Calculated properties

Within PET-MAD-S 1.6 (machine-learned potential), CuAu-I-type Ga2SbAs (1 + 1 superlattice) is found to have an elastic Debye temperature of 284.3 K.
Ge1 Si1 W1 in Cmmm, orthorhombic (1 + 1 superlattice) was studied in PBE, where its elastic Debye temperature equals 515.3 K.
H2CaCdO2Cl2 in P3m1 (1 + 1 superlattice) was studied in SevenNet-0 (machine-learned potential), where its elastic Debye temperature equals 245.2 K.
Within MACE-MPA-0 (machine-learned potential), Ge1 Ni2 Ru2 Si3 in Pm, monoclinic is found to have an elastic Debye temperature of 479.0 K.